When rhombohedral Ba₈AgAu₃ in R-3m, No. 166 is calculated with r²SCAN+rVV10, the electrons outside the atoms per formula unit is 0.02.